Simulation summary

Calculations on a dilute Al solute in AlB2-type VB2 [P6/mmm] with r2SCAN yield an enthalpy of solution of Al substituting for B of 4.27 eV, a ΔH_sol(Al on B site) at saturation of 4.27 eV and a change in supercell volume on replacing one boron atom with aluminum of 10.8 Å³.